First-principles data

Formula  Symmetry  Case  lab value  Theory  Remark  Result
NiSn$_{2}$  I4/mcm, tetragonal  -  -  DFT-LDA  -  calculated bandgap energy 0.00 eV
PbCdSe$_{2}$  Pmc2$_{1}$, orthorhombic  -  -  GLLB-SC  -  harmonic average of the effective mass of holes over crystal directions 0.663 m_0
δ-AuSn  -  -  -  WC+SOC  -  DOS near E$_{F}$ (about ±0.2 eV) 0.336 states/eV per atom; Fermi velocity averaged over the Fermi surface 11.06 10⁵ m/s
PtCo$_{3}$Ge$_{2}$  P$\bar{6}$m2, hexagonal  -  -  LAK  doubtful: it includes the strain energy of another functional's geometry  enthalpy of formation 0.08 eV atom⁻¹
Mg2Co10As3P  C2  -  -  HSEsol  -  magnetization M 0.89 Bohr magnetons per atom
TiGa$_{3}$  Pm$\bar{3}$m, cubic  -  TiGa3 (tetragonal, I4/mmm): band gap 0 eV (a metal, no gap)  r²SCAN  -  calculated bandgap energy 0.00 eV
In4SbSe3  I4/mmm  -  -  PET-OMAD-S (machine-learned potential)  -  enthalpy of formation -0.36 eV atom⁻¹
Hf3Co2Ni2Si5  Pmm2  at 8 GPa  -  r²SCAN  -  lattice parameter a 3.903 angstrom; lattice constant b 7.923 angstrom; lattice constant c 5.633 angstrom; density ρ 8.686 g/cm3; mean nearest-neighbor separation 2.343 angstrom; shortest Si–neighbor distance in the first coordination shell 2.263 angstrom
Zr$_{2}$Nb$_{3}$CrN$_{6}$  P3m1, trigonal  magnetic ordering: ferromagnetic  -  HSE03  -  calculated bandgap energy 0.00 eV
HgF (dimercury difluoride)  I4/mmm, tetragonal  1 GPa  -  r²SCAN  -  calculated bandgap energy 1.76 eV
AgIn$_{3}$P$_{2}$Te$_{2}$  P$\bar{4}$m2, tetragonal  -  -  r²SCAN  doubtful  harmonic average of the effective mass of holes over crystal directions 0.120 m_0
Cr$_{3}$Au$_{5}$  Cmmm, orthorhombic  -1.5% isotropic strain within the (001) plane  -  PET-OMat-S (machine-learned potential)  not the ground state  energy difference ΔE with respect to the unstrained lattice 3.647 meV/atom; average in-plane stress (tensile positive) -2.378 GPa
Ga$_{2}$TaSbO$_{8}$  Cmmm, orthorhombic  6 GPa  -  PET-OMat-S (machine-learned potential)  -  bulk modulus B 213 GPa
In$_{5}$Sb$_{3}$As$_{2}$  C2, monoclinic  -  -  GGA-PBEsol  -  min. optical phonon freq. at Γ (imag. as negative) 48.43 1/cm
Zr2Ti2MoC4  Cm  -  -  r²SCAN  -  shortest C–neighbor distance in the first coordination shell 2.035 angstrom; distance from carbon to the furthest atom in its first coordination sphere 2.340 angstrom
Cs$_{2}$NaTiCl$_{6}$  Fm$\bar{3}$m, cubic  -  -  r²SCAN  -  magnetization M 0.10 Bohr magnetons per atom